Ag2CuAl2 in No. 160 / PBEsol / DOS within ~0.4 eV of EF: 0.294 states/eV per atom
Sc2SnS4 in No. 123, N_S defect (next to 4 Sc and 2 Sn), 12.5% N / r²SCAN / DOS within ~0.4 eV of EF: 0.251 states/eV per atom
A15 Nb3Ga in No. 223 / WC / DOS within ~0.4 eV of EF: 1.275 states/eV per atom
NbPt in P4/mmm / BEEF-vdW / DOS within ~0.4 eV of EF: 0.657 states/eV per atom